DFT results

HfBi₂PbO₆ (R3) was studied in DD-RSH-CAM, where its theoretical energy band gap equals 3.72 eV.